DFT results

Neutral V_Te (site 1 of 3) in ordered ZnS0.25Te0.75 (No. 1) (32 atoms/cell) was studied in r²SCAN, where its average outward relaxation of the first-neighbor shell around the defect equals -0.189 Å and its largest atomic shift in the host crystal equals 0.882 Å.

Neutral Vac_Ga in NbV2Ga2 (No. 12) (30 atoms/cell) was studied in r²SCAN, where its average outward relaxation of the first-neighbor shell around the defect equals -0.016 Å and its largest atomic shift in the host crystal equals 0.145 Å.

Neutral Zn_Hg (next to 3 Se and 1 Te) in Hg2Zn4SeTe5 (No. 156) (48 atoms/cell) was studied in HSE06, where its average outward relaxation of the first-neighbor shell around the defect equals -0.139 Å and its largest atomic shift in the host crystal equals 0.164 Å.

Neutral Hf_Ta in HfTa2Nb3N6 (No. 187) (48 atoms/cell) was studied in r²SCAN, where its average outward relaxation of the first-neighbor shell around the defect equals 0.035 Å and its largest atomic shift in the host crystal equals 0.039 Å.

Within r²SCAN, neutral Na_K (next to 4 As, 4 K and 3 Na) in ordered Rb0.5K1.5NaAs (No. 156) (32 atoms/cell) is found to have an average outward relaxation of the first-neighbor shell around the defect of -0.068 Å and a largest atomic shift in the host crystal of 0.209 Å.

Neutral As_Al (site 4 of 5) in In2Al5As4Sb3 (No. 8) (42 atoms/cell) was studied in r²SCAN, where its average outward relaxation of the first-neighbor shell around the defect equals 0.127 Å and its largest atomic shift in the host crystal equals 0.193 Å.

Neutral V_Rh in Mg2TiRh4In (No. 123) (32 atoms/cell) was studied in r²SCAN, where its average outward relaxation of the first-neighbor shell around the defect equals -0.014 Å and its largest atomic shift in the host crystal equals 0.099 Å.

Neutral C_Si in V2CSi (No. 194) (32 atoms/cell) was studied in r²SCAN, where its average outward relaxation of the first-neighbor shell around the defect equals -0.136 Å and its largest atomic shift in the host crystal equals 0.142 Å.

Neutral V_Se (next to 4 Zn) in ordered Cd0.25Zn0.75S0.5Se0.5 (No. 6) (32 atoms/cell) was studied in HSE06, where its average outward relaxation of the first-neighbor shell around the defect equals -0.195 Å and its largest atomic shift in the host crystal equals 0.656 Å.

A neutral P-on-Ga antisite (site 1 of 4) in GaAlP2 (C2) (32-atom cell) was studied in r²SCAN, where its average outward relaxation of the first-neighbor shell around the defect equals 0.026 Å and its largest atomic shift in the host crystal equals 0.048 Å.

Within r²SCAN, neutral Al_As (site 1 of 3) in Al7P2As3Sb2 (No. 160) (56 atoms/cell) is found to have an average outward relaxation of the first-neighbor shell around the defect of 0.099 Å and a largest atomic shift in the host crystal of 0.139 Å.

Within r²SCAN, a neutral Al-on-In antisite (site 4 of 5) in In5AlAs6 (Pm) (24-atom cell) is found to have an average outward relaxation of the first-neighbor shell around the defect of -0.127 Å and a largest atomic shift in the host crystal of 0.142 Å.

Within r²SCAN, neutral V_Pd in PtPdSi (No. 129) (24 atoms/cell) (remark: doubtful: the result may have an error that comes from the set-up or the analysis) is found to have an average outward relaxation of the first-neighbor shell around the defect of -0.138 Å.

Within r²SCAN, neutral V_N (site 1 of 2) in Zr4AlN3 (No. 194) (48 atoms/cell) is found to have an average outward relaxation of the first-neighbor shell around the defect of 0.049 Å and a largest atomic shift in the host crystal of 0.063 Å.

Within r²SCAN, neutral Au_Y (8-fold site) in Y3RuAu2 (No. 123) (24 atoms/cell) is found to have an average outward relaxation of the first-neighbor shell around the defect of 0.080 Å and a largest atomic shift in the host crystal of 0.103 Å.

A neutral Nb vacancy in Nb3Zn (Pm-3n) (32-atom cell) was studied in r²SCAN, where its average outward relaxation of the first-neighbor shell around the defect equals -0.009 Å and its largest atomic shift in the host crystal equals 0.194 Å.

A neutral Ag-on-In antisite in AgInGa2 (P4/mmm) (32-atom cell) was studied in r²SCAN, where its average outward relaxation of the first-neighbor shell around the defect equals -0.074 Å and its largest atomic shift in the host crystal equals 0.167 Å.

Within r²SCAN, neutral P_Ga (site 1 of 4) in ordered In0.25Ga0.75P0.75As0.25 (No. 8) (32 atoms/cell) is found to have an average outward relaxation of the first-neighbor shell around the defect of 0.051 Å and a largest atomic shift in the host crystal of 0.348 Å.

Within r²SCAN, neutral V_N in Sc8CN3S3 (No. 166) (30 atoms/cell) is found to have an average outward relaxation of the first-neighbor shell around the defect of 0.085 Å and a largest atomic shift in the host crystal of 0.087 Å.

Within r²SCAN, neutral V_Zr in Zr2CuAs4 (No. 115) (28 atoms/cell) is found to have an average outward relaxation of the first-neighbor shell around the defect of -0.029 Å and a largest atomic shift in the host crystal of 0.084 Å.

Within GGA-PBEsol, neutral Fe_Pt in MnFe3Co3Pt (No. 99) (32 atoms/cell) (remark: not the ground state) is found to have an average outward relaxation of the first-neighbor shell around the defect of -0.045 Å and a largest atomic shift in the host crystal of 0.053 Å.

Neutral W_Cr in W5CrN6 (No. 156) (48 atoms/cell) was studied in r²SCAN, where its average outward relaxation of the first-neighbor shell around the defect equals 0.058 Å and its largest atomic shift in the host crystal equals 0.142 Å.

Within r²SCAN, a neutral Ca-on-Sb antisite in Ca3Bi2Sb (P-31m) (36-atom cell) is found to have an average outward relaxation of the first-neighbor shell around the defect of 0.100 Å and a largest atomic shift in the host crystal of 0.877 Å.

Within r²SCAN, neutral V_P (site 1 of 3) in ordered InP0.375As0.625 (No. 160) (48 atoms/cell) is found to have an average outward relaxation of the first-neighbor shell around the defect of -0.195 Å and a largest atomic shift in the host crystal of 0.632 Å.

Within r²SCAN, neutral V_Ca in Ca2Ni4InSb3 (No. 115) (30 atoms/cell) is found to have an average outward relaxation of the first-neighbor shell around the defect of -0.007 Å and a largest atomic shift in the host crystal of 0.066 Å.

Within r²SCAN, a neutral Cu vacancy (6-fold site) in YCu7O12 (Im-3) (40-atom cell) is found to have an average outward relaxation of the first-neighbor shell around the defect of 0.090 Å and a largest atomic shift in the host crystal of 0.270 Å.

Within r²SCAN, neutral V_Ba (next to 10 Ba and 2 Ca) in ordered Ba0.875Ca0.125 (No. 225) (32 atoms/cell) is found to have an average outward relaxation of the first-neighbor shell around the defect of -0.068 Å and a largest atomic shift in the host crystal of 0.145 Å.

Neutral V_Ga in TiPt2Ga (No. 59) (32 atoms/cell) was studied in r²SCAN, where its average outward relaxation of the first-neighbor shell around the defect equals -0.059 Å and its largest atomic shift in the host crystal equals 0.203 Å.

Within r²SCAN, neutral V_W (site 2 of 3) in ordered W0.625Mo0.375 (No. 123) (32 atoms/cell) is found to have an average outward relaxation of the first-neighbor shell around the defect of -0.022 Å and a largest atomic shift in the host crystal of 0.048 Å.

Within r²SCAN+D3(BJ), a neutral Se vacancy (site 2 of 7) in Hf3TiSSe7 (P3m1) (36-atom cell) is found to have an average outward relaxation of the first-neighbor shell around the defect of 0.290 Å and a largest atomic shift in the host crystal of 0.317 Å.

Within r²SCAN, neutral V_Zr in ZrTaSi (No. 129) (24 atoms/cell) is found to have an average outward relaxation of the first-neighbor shell around the defect of -0.006 Å and a largest atomic shift in the host crystal of 0.031 Å.

Within r²SCAN, neutral V_Ti (next to 9 Al and 3 Ti) in Ti4NbAl5 (No. 8) (30 atoms/cell) is found to have an average outward relaxation of the first-neighbor shell around the defect of -0.018 Å and a largest atomic shift in the host crystal of 0.175 Å.